DFT results

Crystal	Functional	Remark	Barrier height Φ$_{Bn}$ [eV]	Barrier height Φ$_{Bp}$ [eV]
VIr on InAs(001)	r²SCAN with HSE06 band edges	this method failed its lab check	-0.39	0.64
Nb$_{5}$Si$_{3}$/Si(001) stack, with P segregation	r²SCAN with HSE06 band edges	this method failed its lab check	0.41	0.71